Calculated properties

DFT-LDA gives the Sb_Se defect (next to 3 Nb) in NbWS2Se2 (space group P3m1) (25% Sb) a mean density of states in a window of roughly ±0.4 eV centred on E_F of 0.344 states/eV per atom.
DFT-LDA predicts that monoclinic ZrO2 (001) (8.0 Å film) (remark: doubtful: it includes the strain energy of another functional's geometry) has a surface formation energy of 1.70 J/m². Measurements on ZrO2 (monoclinic, P21/c) find a mean surface energy of 3.4 J/m² (surface enthalpy, anhydrous surface, averaged over facets, calorimetry on nanoparticles).
GGA-PBE gives a neutral C-on-N antisite in Hf4Al2CN (space group P-3m1) (32-atom cell) a mean density of states in a window of roughly ±0.4 eV centred on E_F of 0.336 states/eV per atom.
PET-OMat-S+D3(BJ) (machine-learned potential) predicts that the neutral Vac_N defect (site 3 of 4) in YSc2N3 (space group C2/m) (24-atom cell, from the pure elements) has a defect formation energy of 3.79 eV.
PBE+D3(BJ) gives CaMg2Sb2 (0001) (space group P-3m1) (22.4 Å film) a VBM depth below vacuum of 3.84 eV.
DFT-LDA predicts that the Ga_Si defect (3-fold site) in Si2CGe (space group P3m1) (1 in 18) has a mean density of states in a window of roughly ±0.4 eV centred on E_F of 0.161 states/eV per atom.
vdW-DF-cx predicts that TiIrO4 (100) (space group Cmmm) (12.8 Å film) has a surface formation energy of 1.68 J/m².
rev-vdW-DF2 gives the neutral Vac_Pt defect (site 3 of 3) in Pt3S2Se4 (space group P3m1) (36-atom cell) a mean density of states in a window of roughly ±0.4 eV centred on E_F of 0.361 states/eV per atom.